Relaxed structures from a DFT study of Si2H6 adsorbed on Ir(111) precovered with 1.9 hfac per nm²

They can include metastable forms and reference structures, such as a clean host or a free molecule. Learned potentials proposed many of the starting structures, and made any amorphous part.

A slab (C15F18H9Ir150O6Si2), relaxed in rev-vdW-DF2 with the first 100 atoms held:
200
Lattice="13.643 0 0 -6.8215 11.8152 0 0 0 32.5" pbc="T T F"
Ir 1.364 0.788 6
Ir 4.093 0.788 6
Ir 6.821 0.788 6
Ir 9.55 0.788 6
Ir 12.279 0.788 6
Ir 0 3.151 6
Ir 2.729 3.151 6
Ir 5.457 3.151 6
Ir 8.186 3.151 6
Ir 10.914 3.151 6
Ir -1.364 5.514 6
Ir 1.364 5.514 6
Ir 4.093 5.514 6
Ir 6.822 5.514 6
Ir 9.55 5.514 6
Ir -2.729 7.877 6
Ir 0 7.877 6
Ir 2.729 7.877 6
Ir 5.457 7.877 6
Ir 8.186 7.877 6
Ir -4.093 10.24 6
Ir -1.364 10.24 6
Ir 1.364 10.24 6
Ir 4.093 10.24 6
Ir 6.822 10.24 6
Ir 0 0 8.228
Ir 2.729 0 8.228
Ir 5.457 0 8.228
Ir 8.186 0 8.228
Ir 10.914 0 8.228
Ir -1.364 2.363 8.228
Ir 1.364 2.363 8.228
Ir 4.093 2.363 8.228
Ir 6.822 2.363 8.228
Ir 9.55 2.363 8.228
Ir -2.729 4.726 8.228
Ir 0 4.726 8.228
Ir 2.729 4.726 8.228
Ir 5.457 4.726 8.228
Ir 8.186 4.726 8.228
Ir -4.093 7.089 8.228
Ir -1.364 7.089 8.228
Ir 1.364 7.089 8.228
Ir 4.093 7.089 8.228
Ir 6.821 7.089 8.228
Ir -5.457 9.452 8.228
Ir -2.729 9.452 8.228
Ir 0 9.452 8.228
Ir 2.729 9.452 8.228
Ir 5.457 9.452 8.228
Ir 0 1.575 10.456
Ir 2.729 1.575 10.456
Ir 5.457 1.575 10.456
Ir 8.186 1.575 10.456
Ir 10.914 1.575 10.456
Ir -1.364 3.938 10.456
Ir 1.364 3.938 10.456
Ir 4.093 3.938 10.456
Ir 6.822 3.938 10.456
Ir 9.55 3.938 10.456
Ir -2.729 6.301 10.456
Ir 0 6.301 10.456
Ir 2.729 6.301 10.456
Ir 5.457 6.301 10.456
Ir 8.186 6.301 10.456
Ir -4.093 8.665 10.456
Ir -1.364 8.665 10.456
Ir 1.364 8.665 10.456
Ir 4.093 8.665 10.456
Ir 6.821 8.665 10.456
Ir -5.457 11.027 10.456
Ir -2.729 11.027 10.456
Ir 0 11.027 10.456
Ir 2.729 11.027 10.456
Ir 5.457 11.027 10.456
Ir 1.364 0.788 12.684
Ir 4.093 0.788 12.684
Ir 6.821 0.788 12.684
Ir 9.55 0.788 12.684
Ir 12.279 0.788 12.684
Ir 0 3.151 12.684
Ir 2.729 3.151 12.684
Ir 5.457 3.151 12.684
Ir 8.186 3.151 12.684
Ir 10.914 3.151 12.684
Ir -1.364 5.514 12.684
Ir 1.364 5.514 12.684
Ir 4.093 5.514 12.684
Ir 6.822 5.514 12.684
Ir 9.55 5.514 12.684
Ir -2.729 7.877 12.684
Ir 0 7.877 12.684
Ir 2.729 7.877 12.684
Ir 5.457 7.877 12.684
Ir 8.186 7.877 12.684
Ir -4.093 10.24 12.684
Ir -1.364 10.24 12.684
Ir 1.364 10.24 12.684
Ir 4.093 10.24 12.684
Ir 6.822 10.24 12.684
Ir 2.71 0.005 14.881
Ir 5.46 0.006 14.891
Ir 8.181 0.016 14.922
Ir 10.925 0.013 14.919
Ir 13.625 0.004 14.917
Ir 12.286 2.347 14.918
Ir 1.364 2.379 14.903
Ir 4.092 2.379 14.928
Ir 6.816 2.361 14.911
Ir 9.534 2.354 14.903
Ir 0.02 4.723 14.921
Ir 2.729 4.733 14.912
Ir 8.172 4.719 14.927
Ir 10.921 4.707 14.879
Ir -1.348 7.079 14.899
Ir 1.369 7.083 14.891
Ir 4.107 7.08 14.926
Ir 6.825 7.085 14.911
Ir 9.544 7.089 14.892
Ir -2.746 9.443 14.9
Ir 5.472 9.446 14.902
Ir 8.175 9.437 14.924
Ir 0.002 9.47 14.9
Ir 2.744 9.466 14.881
Ir 5.459 4.725 14.97
Ir 2.724 1.529 17.049
Ir 9.596 3.963 17.047
Ir -2.71 6.284 17.037
Ir -1.366 8.664 17.041
Ir 1.37 8.69 17.039
Ir -2.754 11.02 17.039
Ir 5.425 1.531 17.134
Ir 4.093 3.898 17.107
Ir -1.351 3.969 17.068
Ir 6.857 3.961 17.107
Ir -0.025 6.312 17.127
Ir 5.422 6.319 17.108
Ir 8.235 6.298 17.138
Ir 2.704 6.351 17.136
Ir -4.076 8.684 17.127
Ir 4.054 8.691 17.052
Ir -5.441 11.006 17.069
Ir 0.002 11.003 17.131
Ir 2.696 11.023 17.068
Ir 8.155 1.599 17.202
Ir 1.406 3.955 17.208
Ir 6.812 8.625 17.202
Ir 0.068 1.602 17.261
Ir 10.86 1.624 17.251
Ir 5.443 10.958 17.252
H 0.644 1.764 18.742
H 10.431 2.045 18.732
H 5.323 10.392 18.743
Si 12.274 0.789 18.919
C 7.365 2.212 19.127
O 7.172 3.575 19.057
O 3.617 3.832 19.061
C 2.337 4.338 19.134
O 5.599 6.78 19.059
C 6.681 7.632 19.131
C 5.952 1.552 19.214
C 2.461 5.892 19.22
O 0.149 6.594 19.224
C 7.961 6.743 19.219
O -3.908 8.383 19.22
O -0.336 11.012 19.223
C 5.896 0.194 19.716
C 1.308 6.617 19.715
C 9.168 7.374 19.714
H 5.278 2.228 19.76
H 7.717 5.821 19.766
H 3.381 6.146 19.766
F 8.703 0.666 20.419
C 8.228 1.937 20.378
C 1.674 3.719 20.383
F 0.336 3.946 20.435
F -2.851 5.824 20.445
C 6.48 8.516 20.381
F 1.843 8.8 20.439
F 7.35 9.558 20.431
F 1.864 2.378 20.451
F 9.291 2.774 20.46
F 5.225 9.027 20.45
F -3.029 11.236 20.462
C -3.723 6.757 20.921
C 1.465 7.582 20.918
C -1.825 11.664 20.929
Si 12.274 0.789 21.268
F 7.501 2.121 21.511
F 2.206 4.244 21.517
F 6.667 7.793 21.514
F -3.023 7.686 21.586
F 0.31 7.73 21.579
H -0.014 0.351 21.701
F 4.775 0.913 21.721
H 11.978 2.182 21.699
F -1.286 10.681 21.666
H 4.396 11.652 21.704
F 9.089 6.141 21.779
F 2.411 7.17 21.781

A slab (C15F18H9Ir150O6Si2), relaxed in rev-vdW-DF2 with the first 100 atoms held:
200
Lattice="13.643 0 0 -6.8215 11.8152 0 0 0 32.5" pbc="T T F"
Ir 1.364 0.788 6
Ir 4.093 0.788 6
Ir 6.821 0.788 6
Ir 9.55 0.788 6
Ir 12.279 0.788 6
Ir 0 3.151 6
Ir 2.729 3.151 6
Ir 5.457 3.151 6
Ir 8.186 3.151 6
Ir 10.914 3.151 6
Ir -1.364 5.514 6
Ir 1.364 5.514 6
Ir 4.093 5.514 6
Ir 6.822 5.514 6
Ir 9.55 5.514 6
Ir -2.729 7.877 6
Ir 0 7.877 6
Ir 2.729 7.877 6
Ir 5.457 7.877 6
Ir 8.186 7.877 6
Ir -4.093 10.24 6
Ir -1.364 10.24 6
Ir 1.364 10.24 6
Ir 4.093 10.24 6
Ir 6.822 10.24 6
Ir 0 0 8.228
Ir 2.729 0 8.228
Ir 5.457 0 8.228
Ir 8.186 0 8.228
Ir 10.914 0 8.228
Ir -1.364 2.363 8.228
Ir 1.364 2.363 8.228
Ir 4.093 2.363 8.228
Ir 6.822 2.363 8.228
Ir 9.55 2.363 8.228
Ir -2.729 4.726 8.228
Ir 0 4.726 8.228
Ir 2.729 4.726 8.228
Ir 5.457 4.726 8.228
Ir 8.186 4.726 8.228
Ir -4.093 7.089 8.228
Ir -1.364 7.089 8.228
Ir 1.364 7.089 8.228
Ir 4.093 7.089 8.228
Ir 6.821 7.089 8.228
Ir -5.457 9.452 8.228
Ir -2.729 9.452 8.228
Ir 0 9.452 8.228
Ir 2.729 9.452 8.228
Ir 5.457 9.452 8.228
Ir 0 1.575 10.456
Ir 2.729 1.575 10.456
Ir 5.457 1.575 10.456
Ir 8.186 1.575 10.456
Ir 10.914 1.575 10.456
Ir -1.364 3.938 10.456
Ir 1.364 3.938 10.456
Ir 4.093 3.938 10.456
Ir 6.822 3.938 10.456
Ir 9.55 3.938 10.456
Ir -2.729 6.301 10.456
Ir 0 6.301 10.456
Ir 2.729 6.301 10.456
Ir 5.457 6.301 10.456
Ir 8.186 6.301 10.456
Ir -4.093 8.665 10.456
Ir -1.364 8.665 10.456
Ir 1.364 8.665 10.456
Ir 4.093 8.665 10.456
Ir 6.821 8.665 10.456
Ir -5.457 11.027 10.456
Ir -2.729 11.027 10.456
Ir 0 11.027 10.456
Ir 2.729 11.027 10.456
Ir 5.457 11.027 10.456
Ir 1.364 0.788 12.684
Ir 4.093 0.788 12.684
Ir 6.821 0.788 12.684
Ir 9.55 0.788 12.684
Ir 12.279 0.788 12.684
Ir 0 3.151 12.684
Ir 2.729 3.151 12.684
Ir 5.457 3.151 12.684
Ir 8.186 3.151 12.684
Ir 10.914 3.151 12.684
Ir -1.364 5.514 12.684
Ir 1.364 5.514 12.684
Ir 4.093 5.514 12.684
Ir 6.822 5.514 12.684
Ir 9.55 5.514 12.684
Ir -2.729 7.877 12.684
Ir 0 7.877 12.684
Ir 2.729 7.877 12.684
Ir 5.457 7.877 12.684
Ir 8.186 7.877 12.684
Ir -4.093 10.24 12.684
Ir -1.364 10.24 12.684
Ir 1.364 10.24 12.684
Ir 4.093 10.24 12.684
Ir 6.822 10.24 12.684
Ir 0.002 0 14.891
Ir 2.724 0.005 14.884
Ir 5.46 0.006 14.902
Ir 8.17 0.009 14.915
Ir 10.914 0 14.89
Ir -1.363 2.363 14.89
Ir 1.369 2.379 14.901
Ir 4.101 2.38 14.934
Ir 6.813 2.363 14.912
Ir 9.534 2.358 14.902
Ir 0.016 4.736 14.914
Ir 2.732 4.734 14.913
Ir 8.167 4.725 14.932
Ir 10.913 4.719 14.885
Ir -1.351 7.081 14.906
Ir 1.369 7.083 14.902
Ir 4.103 7.072 14.932
Ir 6.825 7.081 14.914
Ir 9.543 7.089 14.902
Ir -2.742 9.443 14.907
Ir 5.469 9.441 14.9
Ir 8.187 9.433 14.916
Ir 0 9.468 14.907
Ir 2.738 9.454 14.885
Ir 5.457 4.725 14.984
Ir -2.718 6.278 17.048
Ir -1.366 8.663 17.047
Ir 1.379 8.688 17.047
Ir -2.757 11.028 17.05
Ir 2.7 1.527 17.062
Ir -0.012 1.569 17.082
Ir 10.925 1.568 17.077
Ir -1.355 3.915 17.071
Ir 4.081 3.886 17.121
Ir 9.604 3.941 17.063
Ir 6.869 3.957 17.116
Ir -0.036 6.299 17.126
Ir 5.418 6.333 17.118
Ir -4.08 8.698 17.13
Ir 4.066 8.715 17.065
Ir -5.483 11.032 17.075
Ir 0.016 11 17.13
Ir 2.743 11.049 17.071
Ir 5.455 11.042 17.076
Ir 5.44 1.534 17.154
Ir 8.197 1.592 17.189
Ir 1.375 3.922 17.182
Ir 2.701 6.336 17.154
Ir 8.227 6.309 17.156
Ir 6.799 8.667 17.18
O 7.264 3.56 19.045
O 5.557 6.887 19.046
C 7.444 2.191 19.111
O 3.542 3.748 19.056
C 2.264 4.273 19.111
C 6.656 7.725 19.108
C 6.031 1.554 19.235
C 2.421 5.814 19.236
O 0.134 6.591 19.203
C 7.908 6.813 19.234
O -3.915 8.403 19.206
O -0.317 10.999 19.207
C 5.934 0.188 19.707
C 1.288 6.585 19.704
C 9.143 7.402 19.702
H 5.37 2.236 19.791
H 7.641 5.902 19.786
H 3.342 6.044 19.793
F 1.512 2.242 20.142
F 9.569 2.567 20.16
F 5.271 9.359 20.186
C 8.399 1.905 20.289
C 1.517 3.586 20.275
C 6.441 8.695 20.288
F 8.678 0.586 20.416
F 0.231 4 20.372
F 7.434 9.61 20.389
F 3.871 0.531 20.833
F -2.45 6.883 20.802
C -3.785 6.819 20.947
C 1.46 7.495 20.947
F 2.646 8.139 20.886
C -1.767 11.703 20.947
H 5.942 4.882 20.958
F 0.482 8.406 21.024
F -2.005 10.391 21.075
F 9.514 5.532 21.152
F 7.835 2.311 21.456
F 2.121 3.872 21.454
F 6.414 8.003 21.459
F -4.135 7.536 22.035
F 5.672 0.329 22.063
F 1.442 6.741 22.067
Si 5.394 4.68 22.333
H 4.9 3.273 22.429
H 4.236 5.608 22.51
H 8.215 4.219 23.754
H 7.457 6.518 23.92
Si 7.023 5.091 23.968
H 6.458 4.809 25.321

A slab (C15F18H9Ir150O6Si2), relaxed in rev-vdW-DF2 with the first 100 atoms held:
200
Lattice="13.643 0 0 -6.8215 11.8152 0 0 0 32.5" pbc="T T F"
Ir 1.364 0.788 6
Ir 4.093 0.788 6
Ir 6.821 0.788 6
Ir 9.55 0.788 6
Ir 12.279 0.788 6
Ir 0 3.151 6
Ir 2.729 3.151 6
Ir 5.457 3.151 6
Ir 8.186 3.151 6
Ir 10.914 3.151 6
Ir -1.364 5.514 6
Ir 1.364 5.514 6
Ir 4.093 5.514 6
Ir 6.822 5.514 6
Ir 9.55 5.514 6
Ir -2.729 7.877 6
Ir 0 7.877 6
Ir 2.729 7.877 6
Ir 5.457 7.877 6
Ir 8.186 7.877 6
Ir -4.093 10.24 6
Ir -1.364 10.24 6
Ir 1.364 10.24 6
Ir 4.093 10.24 6
Ir 6.822 10.24 6
Ir 0 0 8.228
Ir 2.729 0 8.228
Ir 5.457 0 8.228
Ir 8.186 0 8.228
Ir 10.914 0 8.228
Ir -1.364 2.363 8.228
Ir 1.364 2.363 8.228
Ir 4.093 2.363 8.228
Ir 6.822 2.363 8.228
Ir 9.55 2.363 8.228
Ir -2.729 4.726 8.228
Ir 0 4.726 8.228
Ir 2.729 4.726 8.228
Ir 5.457 4.726 8.228
Ir 8.186 4.726 8.228
Ir -4.093 7.089 8.228
Ir -1.364 7.089 8.228
Ir 1.364 7.089 8.228
Ir 4.093 7.089 8.228
Ir 6.821 7.089 8.228
Ir -5.457 9.452 8.228
Ir -2.729 9.452 8.228
Ir 0 9.452 8.228
Ir 2.729 9.452 8.228
Ir 5.457 9.452 8.228
Ir 0 1.575 10.456
Ir 2.729 1.575 10.456
Ir 5.457 1.575 10.456
Ir 8.186 1.575 10.456
Ir 10.914 1.575 10.456
Ir -1.364 3.938 10.456
Ir 1.364 3.938 10.456
Ir 4.093 3.938 10.456
Ir 6.822 3.938 10.456
Ir 9.55 3.938 10.456
Ir -2.729 6.301 10.456
Ir 0 6.301 10.456
Ir 2.729 6.301 10.456
Ir 5.457 6.301 10.456
Ir 8.186 6.301 10.456
Ir -4.093 8.665 10.456
Ir -1.364 8.665 10.456
Ir 1.364 8.665 10.456
Ir 4.093 8.665 10.456
Ir 6.821 8.665 10.456
Ir -5.457 11.027 10.456
Ir -2.729 11.027 10.456
Ir 0 11.027 10.456
Ir 2.729 11.027 10.456
Ir 5.457 11.027 10.456
Ir 1.364 0.788 12.684
Ir 4.093 0.788 12.684
Ir 6.821 0.788 12.684
Ir 9.55 0.788 12.684
Ir 12.279 0.788 12.684
Ir 0 3.151 12.684
Ir 2.729 3.151 12.684
Ir 5.457 3.151 12.684
Ir 8.186 3.151 12.684
Ir 10.914 3.151 12.684
Ir -1.364 5.514 12.684
Ir 1.364 5.514 12.684
Ir 4.093 5.514 12.684
Ir 6.822 5.514 12.684
Ir 9.55 5.514 12.684
Ir -2.729 7.877 12.684
Ir 0 7.877 12.684
Ir 2.729 7.877 12.684
Ir 5.457 7.877 12.684
Ir 8.186 7.877 12.684
Ir -4.093 10.24 12.684
Ir -1.364 10.24 12.684
Ir 1.364 10.24 12.684
Ir 4.093 10.24 12.684
Ir 6.822 10.24 12.684
Ir 0.002 0 14.891
Ir 2.724 0.005 14.884
Ir 5.46 0.007 14.902
Ir 8.17 0.008 14.915
Ir 10.914 0 14.89
Ir -1.363 2.363 14.89
Ir 1.369 2.379 14.9
Ir 4.101 2.38 14.934
Ir 6.813 2.363 14.912
Ir 9.534 2.358 14.902
Ir 0.016 4.736 14.914
Ir 2.732 4.734 14.914
Ir 8.167 4.725 14.932
Ir 10.913 4.719 14.884
Ir -1.351 7.081 14.906
Ir 1.369 7.083 14.902
Ir 4.104 7.072 14.932
Ir 6.825 7.081 14.914
Ir 9.543 7.089 14.902
Ir -2.742 9.443 14.906
Ir 5.47 9.441 14.9
Ir 8.187 9.433 14.916
Ir 0 9.468 14.907
Ir 2.738 9.454 14.885
Ir 5.457 4.724 14.984
Ir -2.718 6.278 17.047
Ir -1.366 8.663 17.046
Ir 1.379 8.688 17.047
Ir -2.756 11.029 17.049
Ir 2.7 1.527 17.062
Ir -0.012 1.569 17.082
Ir 10.926 1.568 17.077
Ir -1.356 3.915 17.071
Ir 4.081 3.886 17.122
Ir 9.604 3.941 17.063
Ir 6.87 3.957 17.117
Ir -0.036 6.299 17.126
Ir 5.418 6.333 17.118
Ir -4.08 8.699 17.128
Ir 4.066 8.715 17.065
Ir -5.483 11.032 17.075
Ir 0.016 11 17.13
Ir 2.743 11.049 17.071
Ir 5.455 11.041 17.076
Ir 5.44 1.534 17.154
Ir 8.197 1.591 17.188
Ir 1.374 3.922 17.181
Ir 2.701 6.336 17.155
Ir 8.228 6.309 17.157
Ir 6.8 8.667 17.183
O 7.268 3.558 19.046
O 5.561 6.882 19.046
C 7.446 2.189 19.111
O 3.54 3.747 19.056
C 2.262 4.272 19.11
C 6.659 7.721 19.111
C 6.032 1.555 19.235
C 2.419 5.812 19.237
O 0.131 6.589 19.206
C 7.914 6.813 19.235
O -3.908 8.404 19.205
O -0.319 10.999 19.206
C 5.931 0.189 19.705
C 1.287 6.585 19.704
C 9.152 7.403 19.699
H 5.371 2.238 19.79
H 7.653 5.9 19.788
H 3.34 6.042 19.793
F 1.512 2.24 20.141
F 9.574 2.552 20.157
F 5.282 9.379 20.163
C 8.4 1.898 20.289
C 1.513 3.584 20.273
C 6.435 8.691 20.291
F 8.67 0.578 20.416
F 0.226 3.995 20.366
F 7.444 9.585 20.417
F 3.888 0.567 20.859
F 9.794 5.44 20.883
C -3.785 6.789 20.933
C 1.461 7.499 20.943
F 2.657 8.125 20.893
C -1.769 11.702 20.945
H 5.928 4.958 20.968
F -2.499 7.155 20.995
F 0.496 8.426 21.006
F -2.044 10.395 21.045
F 7.839 2.309 21.456
F 2.113 3.872 21.454
F 6.364 7.998 21.458
F 5.694 0.283 22.065
F 1.419 6.751 22.067
F 9.233 7.202 22.058
Si 5.388 4.666 22.328
H 4.951 3.237 22.352
H 4.193 5.536 22.549
H 8.282 4.387 23.648
Si 6.995 5.063 23.989
H 7.242 6.528 24.129
H 6.506 4.535 25.297
